GGA-PBEsol gives Ti$_3$Pt$_4$ in I4/mmm, tetragonal a lowest zone-centre optic mode frequency (negative when imaginary) of 64.84 1/cm.
r²SCAN predicts that B19 TiAu in Pmma (+1.5% uniaxial strain along [010]) has a total magnetic moment per atom of 0.58 Bohr magnetons per atom.
r²SCAN-L gives SrO$_4$ in P2/m, monoclinic an optical reflectance for 589 nm light of 0.146 %, a RI at 589 nm of 0.930, a k at 589 nm of 0.025, a RI at 193 nm of 1.724 and a k at 193 nm of 0.484.
rVV10 predicts that C$_2$H$_6$Ca in P2$_1$/c, monoclinic has a conduction-band effective mass of 0.81 m_e.
rev-vdW-DF2 predicts that ordered Hf$_{0.25}$Zr$_{0.75}$S$_{0.75}$Se$_{1.25}$ in Cm, monoclinic (applied [010]–[100] shear of +3%) has an elastic strain energy of 0.821 meV per atom and a shear stress of 0.371 GPa.
AM05 predicts that ZrCrSb in Pnma, orthorhombic has a total magnetic moment per atom of 0.00 Bohr magnetons per atom.
GGA-PBEsol predicts that Mo$_2$FeB$_2$ in P4/mbm, tetragonal ((110) biaxial strain, ε = +0.8%) has an optical reflectance for 589 nm light of 58.26 %, a RI at 589 nm of 3.709, a k at 589 nm of 3.656, a RI at 193 nm of 1.724 and a k at 193 nm of 2.728.
LDA gives NiAu$_4$Cu$_3$ in Pmmm, orthorhombic (remark: doubtful: it includes the strain energy of another functional's geometry) an E$_{form}$ of 0.00 eV atom⁻¹.